Simulation summary

We ran r²SCAN, over all directions on Bi4As2S3 (space group #164) and found that its electron effective mass is 0.14 m_e. When β-aluminum titanate is calculated with DD-r²SCANH, the excess of the least direct gap over the band gap by DD-r2SCANH is 0.25 eV.